* monoclinic nickel palladium silicide (NiPdSi₂) (P2₁/m), Ag as a dilute alloying solute: r2SCAN enthalpy of solution of Ag 1.08 eV, dissolution energy of silver at saturation 1.08 eV, lattice volume change per dissolved silver atom 4.2 Å3
* beta-tungsten monoboride (Cmcm), Ag as a dilute alloying solute: r2SCAN enthalpy of solution of Ag 2.71 eV, dissolution energy of silver at saturation 2.71 eV, lattice volume change per dissolved silver atom 2.4 Å3
* hexagonal Ti₂SiC (P6₃/mmc), Ag as a dilute alloying solute: r2SCAN enthalpy of solution of Ag 1.15 eV, dissolution energy of silver at saturation 1.15 eV, lattice volume change per dissolved silver atom 6.9 Å3
* monoclinic zirconium molybdenum carbide (Zr₂Mo₂C₃) (C2/m), Ag as a dilute alloying solute: r2SCAN enthalpy of solution of Ag 2.94 eV, dissolution energy of silver at saturation 2.94 eV, lattice volume change per dissolved silver atom 3.9 Å3